Computed values

the 8-formula-unit CaTiO3 perovskite supercell with 2 Na substituted for Ca and 2 Ta for Ti (one quasi-random cell, stress-free) was studied in LDA (remark: not checked against measurements; the perovskite cell's tilts and polarity may come from its cation order), where its energy of formation from the perovskites, 0.75 CaTiO3 + 0.25 NaTaO3 equals 41.8 meV per formula unit.